W₂Pd₂AgAu intermetallic (Imma, No. 74) was studied in GGA-PBEsol, where its energy of formation equals -0.05 eV per atom.
MAX-phase CGaNb₂ was studied in GGA-PBEsol, where its density equals 7.844 g/cm³, its mean distance to the nearest neighbour equals 2.329 Å, its lattice constant a equals 3.117 Å, its lattice constant c equals 13.47 Å and its mean distance from the Ga site to its 12 nearest neighbours equals 2.962 Å. In the lab, CGaNb2 (P63/mmc) shows a density of 7.73 g/cm³ and a = 3.13, c = 13.56 Å.
NbIr₂Fe intermetallic (Cmcm, No. 63) was studied in GGA-PBEsol, where its net moment equals 0.17 μB per atom.
TiMo3S6Te2 (P3m1) (+1.6% biaxial strain in the (0001) plane) was studied in r2SCAN+D3(BJ), where its lattice constant a equals 3.350 Å, its lattice constant c equals 25.00 Å, its density equals 5.354 g/cm³, its mean distance to the nearest neighbour equals 2.479 Å, its shortest distance from Te to its first shell of neighbours equals 2.709 Å and its longest distance from Te to its first shell of neighbours equals 2.713 Å.